DFT results

According to r²SCAN+rVV10, a (123)-oriented Tl2Cd3Te4 surface (Ibam) has a surface energy γ of 0.33 J/m². According to r²SCAN+rVV10, Hf2PNSe (R-3m) has a mean atomic volume of 18.1 Å3/atom.